{"formula": "two-Si-coordinated N dangling bond with extra H near the interface of Si₃N₄ and the polar faces of Al₀.₂₅Ga₀.₇₅N", "case": "3.3 Å into the amorphous Si3N4 from interface 1, the metal face, (0001), of Al0.25Ga0.75N against Si3N4", "xc": "HSE06 hybrid DFT", "remark": "one site in one model; shallow levels aren't counted; a lower structure may be missing", "thermodynamically stable charge state for all Fermi levels in the Al₀.₂₅Ga₀.₇₅N gap [e]": 0.00}